DFT results

Within PET-OMAD-S (machine-learned potential), orthorhombic Pb3CdSTe3 (Amm2, orthorhombic) is found to have an isotropic shear modulus μ (Hill approximation) of 14.94 GPa, an E_Hill of 38.28 GPa, a Poisson's ratio (Hill) of 0.281, a longitudinal wave velocity of the polycrystalline aggregate of 2.551 km/s, a transverse elastic wave velocity in the polycrystal of 1.407 km/s and a θ_D from the mean sound velocity of 147.7 K.
Within PET-OMAD-S (machine-learned potential), hexagonal HfTiB4 (P6/mmm, hexagonal) is found to have an isotropic shear modulus μ (Hill approximation) of 230.5 GPa, an E_Hill of 515.5 GPa, an elastic stiffness coefficient c11 of 583.9 GPa, an elastic stiffness coefficient c12 of 45.64 GPa, an elastic stiffness coefficient c13 of 95.11 GPa and an elastic stiffness coefficient c33 of 401.9 GPa.
hexagonal Sc3Cu4Si2 (P-62m, hexagonal) was studied in PET-MAD-S 1.6 (machine-learned potential), where its isotropic shear modulus μ (Hill approximation) equals 62.58 GPa, its E_Hill equals 156.8 GPa, its elastic stiffness coefficient c11 equals 172.4 GPa, its elastic stiffness coefficient c12 equals 52.19 GPa, its elastic stiffness coefficient c13 equals 81.49 GPa and its elastic stiffness coefficient c33 equals 180.6 GPa.
Within PBEsol, triclinic Cs2Ag2HfSeS3 (P1, triclinic) is found to have an isotropic shear modulus μ (Hill approximation) of 14.74 GPa, an E_Hill of 37.20 GPa, a highest phonon frequency at q = 0 for the cell used in the calculation of 358.8 cm-1, an energy relative to the composition-weighted average of Cs2Ag2HfSe4 and Cs2Ag2HfS4 in their C222 forms of 0.751 meV/atom, a Poisson's ratio (Hill) of 0.262 and a longitudinal wave velocity of the polycrystalline aggregate of 2.907 km/s.
orthorhombic Ge4Se2STe (Cmmm, orthorhombic) was studied in SevenNet-l3i5 (machine-learned potential), where its isotropic shear modulus μ (Hill approximation) equals 31.43 GPa, its E_Hill equals 78.22 GPa, its Poisson's ratio (Hill) equals 0.244, its longitudinal wave velocity of the polycrystalline aggregate equals 4.128 km/s, its transverse elastic wave velocity in the polycrystal equals 2.401 km/s and its θ_D from the mean sound velocity equals 278.3 K.
monoclinic Rb2Li2PtO4 (C2/m, monoclinic) was studied in SevenNet-0 (machine-learned potential), where its isotropic shear modulus μ (Hill approximation) equals 32.33 GPa, its E_Hill equals 83.83 GPa, its Poisson's ratio (Hill) equals 0.297, its longitudinal wave velocity of the polycrystalline aggregate equals 4.312 km/s, its transverse elastic wave velocity in the polycrystal equals 2.319 km/s and its θ_D from the mean sound velocity equals 322.8 K.
Within PET-OMAD-S (machine-learned potential), cubic ScNbW4 (F-43m, cubic) is found to have an isotropic shear modulus μ (Hill approximation) of 88.39 GPa, an E_Hill of 233.4 GPa, an elastic stiffness coefficient c11 of 317.4 GPa, an elastic stiffness coefficient c12 of 166.4 GPa, an elastic stiffness coefficient c44 of 98.24 GPa and a Poisson's ratio (Hill) of 0.321.
Sr2TeBr2 (R-3m) was studied in MACE-MPA-0+D3(BJ) (machine-learned potential), where its isotropic shear modulus μ (Hill approximation) equals 6.86 GPa, its E_Hill equals 17.65 GPa, its elastic stiffness coefficient c11 equals 37.33 GPa, its elastic stiffness coefficient c12 equals 11.61 GPa, its elastic stiffness coefficient c13 equals 8.80 GPa and its elastic stiffness coefficient c33 equals 11.77 GPa.
Within PBEsol, Ba6Sr2MgCa3 (Imm2) is found to have an isotropic shear modulus μ (Hill approximation) of 5.95 GPa, an E_Hill of 15.23 GPa, a highest phonon frequency at q = 0 for the cell used in the calculation of 127.4 cm-1, an energy relative to the composition-weighted average of Ba2SrCa and Ba2MgCa in their F-43m forms of 13.21 meV/atom, a Poisson's ratio (Hill) of 0.280 and a longitudinal wave velocity of the polycrystalline aggregate of 2.432 km/s.
monoclinic Si5C2Ge3 (Cm, monoclinic) was studied in PET-OMat-S (machine-learned potential), where its isotropic shear modulus μ (Hill approximation) equals 69.89 GPa, its E_Hill equals 171.7 GPa, its Poisson's ratio (Hill) equals 0.228, its empirical Vickers hardness estimate equals 10.55 GPa, its longitudinal wave velocity of the polycrystalline aggregate equals 7.144 km/s and its transverse elastic wave velocity in the polycrystal equals 4.239 km/s.
Within SevenNet-0 (machine-learned potential), Ta2V2Si4SbP3 (I4mm) is found to have an isotropic shear modulus μ (Hill approximation) of 45.33 GPa, an E_Hill of 124.0 GPa, a highest phonon frequency at q = 0 for the cell used in the calculation of 439.1 cm-1, a Poisson's ratio (Hill) of 0.368, a longitudinal wave velocity of the polycrystalline aggregate of 5.477 km/s and a transverse elastic wave velocity in the polycrystal of 2.503 km/s.
monoclinic Y2ScN2 (Cm, monoclinic) was studied in PET-OMat-S (machine-learned potential), where its isotropic shear modulus μ (Hill approximation) equals 50.57 GPa, its E_Hill equals 129.5 GPa, its highest phonon frequency at q = 0 for the cell used in the calculation equals 510.0 cm-1, its energy relative to the composition-weighted average of Sc3N2 and Y3N2 in their P-3m1 forms equals 50.55 meV/atom, its Poisson's ratio (Hill) equals 0.281 and its longitudinal wave velocity of the polycrystalline aggregate equals 5.827 km/s.
Within PET-OMAD-S (machine-learned potential), orthorhombic Na2BeS2 (Ibam, orthorhombic) is found to have an isotropic shear modulus μ (Hill approximation) of 21.58 GPa, an E_Hill of 54.63 GPa, a Poisson's ratio (Hill) of 0.266, a longitudinal wave velocity of the polycrystalline aggregate of 5.582 km/s, a transverse elastic wave velocity in the polycrystal of 3.152 km/s and a θ_D from the mean sound velocity of 396.7 K.
tetragonal Ta4W3 (I4/mmm, tetragonal) was studied in EAM (force field), where its isotropic shear modulus μ (Hill approximation) equals 96.66 GPa, its E_Hill equals 254.7 GPa, its elastic stiffness coefficient c11 equals 331.2 GPa, its elastic stiffness coefficient c12 equals 182.1 GPa, its elastic stiffness coefficient c13 equals 182.3 GPa and its elastic stiffness coefficient c33 equals 338.1 GPa.
ZnAlBO4 (I-4) was studied in SevenNet-0 (machine-learned potential), where its isotropic shear modulus μ (Hill approximation) equals 60.86 GPa, its E_Hill equals 159.2 GPa, its elastic stiffness coefficient c11 equals 217.2 GPa, its elastic stiffness coefficient c12 equals 102.8 GPa, its elastic stiffness coefficient c13 equals 110.1 GPa and its elastic stiffness coefficient c33 equals 168.7 GPa.
trigonal TiTa3C2P2 (P3m1, trigonal) was studied in MACE-MPA-0 (machine-learned potential), where its isotropic shear modulus μ (Hill approximation) equals 139.5 GPa, its E_Hill equals 352.8 GPa, its elastic stiffness coefficient c11 equals 424.0 GPa, its elastic stiffness coefficient c12 equals 140.9 GPa, its elastic stiffness coefficient c13 equals 187.5 GPa and its elastic stiffness coefficient c33 equals 366.2 GPa.